Calculated properties

crystal & symmetry & case & method & remark & shortest Be–O bond length, q = 0 [Å] & Δr(Be) from the lattice site, q = 0 [Å] \\
\hline
Pb2ZrTiO6 & R3m & Be on Zr's site & r²SCAN & this charge state isn't settled & 1.54 & 1.04 \\